First-principles data

crystal	symmetry	case	method	remark	quadrupole coupling eQVzz/h of ⁶⁷Zn [MHz]
ordered Hf0.5Zr0.5O2	Pc	Zn substitutional on Hf, polar orthorhombic phase, Hf and Zr in alternate (001) planes, charge -1, spin 1/2, about C1 symmetry, nucleus: Zn with 6 O at 2.09 to 2.26 Å, part of the defect, 2.09 Å from the atom with the most spin	DD-PBE0 on HSE06 geometries	this charge is never the stable one; the sign means little, as η is near 1	-9.96